DFT results

| formula | space group | case | functional | result |
|---|---|---|---|---|
| RbHg2(100) slab | Imma, no. 74 | 10.6 Å film | DFT (PBE) | average DOS within approximately ±0.2 eV of the Fermi level 0.553 states/eV per atom |
| B20 MnSi(001) slab | P2_13, no. 198 | 8.9 Å film | DFT (PBE) | average DOS within approximately ±0.2 eV of the Fermi level 0.538 states/eV per atom; spin polarization near the Fermi level -41.75 %; largest local spin magnetic moment μ_spin 2.720 μ_B |